DFT results

Mg2IrAl3 (P63/mmc) by MACE-MPA-0 (machine-learned potential) -> heat of formation -0.46 eV atom⁻¹